Simulation summary

## paraguanajuatite (bismuth triselenide), F substitutional on Se, Wyckoff 6c, CN = 3 (Bi), d_avg = 2.85 Å
DD-RSH-CAM results
remark: a further charge may be stable; this method missed its lab check
q_max (stable charge states): 1 e
lowest charge state that is stable: 0.00 e

## MgSe₄Zn₃ in P4̄3m, cubic, Ga substitutional on Zn, atomically ordered alloy
DD-RSH-CAM results
remark: a lower state may be missing; a further charge may be stable; this method missed its lab check
q_max (stable charge states): 1 e
lowest charge state that is stable: -1 e

## orthorhombic YF3 in Pnma, H on F's site, on the 8d site with 3 Y + 8 F neighbours at a mean 2.55 Å
DD-RSH-CAM results
remark: a further charge may be stable
q_max (stable charge states): 2 e

## AlGa₃P₄ in P4̄3m, cubic, C substitutional on Al, atomically ordered alloy
r2SCAN with HSE06 band edges results
remark: this method missed its lab check
q_max (stable charge states): 1 e
lowest charge state that is stable: -1 e

## ferroelectric lithium tantalate in R3c, rhombohedral, Nb substitutional on Li
r2SCAN with HSE06 band edges results
q_max (stable charge states): 4 e
lowest charge state that is stable: -2 e

## aluminum antimonide, Re substitutional on Al
r2SCAN+rVV10 with HSE06 band edges results
remark: a charge may not be stable
q_max (stable charge states): 2 e

## cadmium telluride, interstitial B atom
r2SCAN+rVV10 with HSE06 band edges results
remark: a lower state may be missing
q_max (stable charge states): 3 e

## monoclinic arsenic(III) selenide, interstitial Mn atom
r2SCAN+rVV10 with HSE06 band edges results
remark: a lower state may be missing; a further charge may be stable
q_max (stable charge states): 2 e

## galena (lead sulphide), interstitial N atom
DD-RSH-CAM results
remark: a lower state may be missing; this method missed its lab check
q_max (stable charge states): 0.00 e
lowest charge state that is stable: -1 e

## Al₇GaN₈ in Cm, monoclinic, interstitial Pt atom, atomically ordered alloy
r2SCAN with HSE06 band edges results
remark: a further charge may be stable; a lower state may be missing
q_max (stable charge states): 4 e
lowest charge state that is stable: -2 e

## Al₈As₇Sb in F4̄3m, cubic, P substitutional on Al, ordered alloy, 16e site, first shell of 3 As and 1 Sb atoms, mean neighbour distance 2.49 Å
r2SCAN with HSE06 band edges results
q_max (stable charge states): 2 e
lowest charge state that is stable: 0.00 e

## rhombohedral yttrium oxyfluoride in R3̄m, rhombohedral, Ba substitutional on Y
r2SCAN with HSE06 band edges results
remark: a further charge may be stable; this method missed its lab check
q_max (stable charge states): 1 e
lowest charge state that is stable: -1 e

## Pb2ZrTiO6 in R3m, P on O's site, on the 9b site with 1 Zr + 1 Ti + 1 Pb neighbours at a mean 2.19 Å
HSE06 results
remark: not checked against measurements
q_max (stable charge states): 7 e

## Al₇BN₈ in Cm, monoclinic, interstitial Ti atom, atomically ordered alloy
DD-RSH-CAM results
remark: a lower state may be missing; a further charge may be stable; this method missed its lab check
q_max (stable charge states): 4 e
lowest charge state that is stable: -2 e

## Al₃GaP₄ in P4̄3m, cubic, Sr substitutional on Al, atomically ordered alloy
DD-RSH-CAM results
remark: this method missed its lab check
q_max (stable charge states): 1 e
lowest charge state that is stable: -1 e

## 1T-hafnium disulphide, Te substitutional on S
DD-RSH-CAM results
remark: a further charge may be stable
q_max (stable charge states): 4 e
lowest charge state that is stable: 0.00 e

## AlGaSb₂ in P4̄m2, tetragonal, Sr substitutional on Ga, atomically ordered alloy
DD-RSH-CAM results
remark: a further charge may be stable; this method missed its lab check
q_max (stable charge states): 0.00 e
lowest charge state that is stable: -1 e

## S₃SeZn₄ in P4̄3m, cubic, Si substitutional on Zn, atomically ordered alloy
HSE06 results
q_max (stable charge states): 2 e
lowest charge state that is stable: 0.00 e

## HZO in Cmmm, orthorhombic, Ag substitutional on Zr
DD-RSH-CAM results
q_max (stable charge states): 1 e
lowest charge state that is stable: -3 e

## MgSe₂Zn in P4̄m2, tetragonal, Mn substitutional on Zn, atomically ordered alloy
r2SCAN+rVV10 with HSE06 band edges results
remark: this method missed its lab check
q_max (stable charge states): 1 e
lowest charge state that is stable: 0.00 e

## Al₃InP₄ in P4̄3m, cubic, S substitutional on P, atomically ordered alloy
r2SCAN with HSE06 band edges results
remark: this method missed its lab check
q_max (stable charge states): 1 e
lowest charge state that is stable: 0.00 e

## ferroelectric LiNbO3 in R3c, Rh on Li's site
r2SCAN with HSE06 band edges results
remark: a further charge may be stable
q_max (stable charge states): 5 e
lowest charge state that is stable: -2 e

## luzonite AlAs₄Ga₃ in P4̄3m, cubic, interstitial Ag atom, atomically ordered alloy
HSE06 results
remark: a lower state may be missing; this method missed its lab check
q_max (stable charge states): 1 e

## CdMg₃Te₄ in P4̄3m, cubic, vanadium substitutional on Mg, atomically ordered alloy
HSE06 results
remark: this method missed its lab check
q_max (stable charge states): 1 e
lowest charge state that is stable: 0.00 e

## BiSbTe₃ in P2/m, monoclinic, Mg substitutional on Sb, atomically ordered alloy
DD-RSH-CAM results
remark: this method missed its lab check
q_max (stable charge states): 0.00 e
lowest charge state that is stable: -1 e

## ceria (CeO2) in Fm-3m, Ti on Ce's site
HSE06 results
remark: a further charge may be stable; this method missed its lab check
q_max (stable charge states): 3 e

## Al₃As₄In in P4̄3m, cubic, interstitial F atom, atomically ordered alloy
HSE06 results
remark: a lower state may be missing; this method missed its lab check
q_max (stable charge states): 1 e
lowest charge state that is stable: -1 e

## Ga7AlAs8 in F-43m, Bi on Al's site, an ordered alloy
DD-RSH-CAM results
remark: a further charge may be stable
q_max (stable charge states): 2 e
lowest charge state that is stable: 0.00 e

## AlAs₄In₃ in P4̄3m, cubic, Sr substitutional on Al, atomically ordered alloy
HSE06 results
remark: a further charge may be stable; not checked against measurements
q_max (stable charge states): 0.00 e
lowest charge state that is stable: -1 e

## B-tantalum(V) oxide, Bi substitutional on Ta
r2SCAN with HSE06 band edges results
remark: a further charge may be stable
q_max (stable charge states): 1 e

## Al₄AsSb₃ in P4̄3m, cubic, I substitutional on Sb, atomically ordered alloy
r2SCAN+rVV10 with HSE06 band edges results
remark: a further charge may be stable
q_max (stable charge states): 2 e
lowest charge state that is stable: 0.00 e

## MgO₂Zn in Pmc2₁, orthorhombic, F substitutional on O, chemically ordered alloy, host site 2a with 2 Mg/2 Zn coordination, d_avg = 1.98 Å
DD-RSH-CAM results
remark: this method missed its lab check
q_max (stable charge states): 1 e
lowest charge state that is stable: 0.00 e